single Nb adatom on a pseudomorphic monolayer Nb film on Mo(110) | r2SCAN+rVV10 (remark: the added element's arrangement is assumed) | d_min(adatom–Nb) at the saddle point of the lowest-energy hopping path: 2.56 Å | perpendicular height at the transition state for the most favourable hop, referenced to the clean surface's highest atom: 2.06 Å | Bader charge in the transition state (TS) of the easiest hop: -0.04 e | absolute Hirshfeld spin moment of the adatom at the saddle point of the easiest hop: 1.82 μB